Task: estimate the HSE result for In2Ga2B4AsP7 in P1 (ordering with P1 symmetry, 25% of pairs unlike).
Answer: formation enthalpy -0.2 eV per atom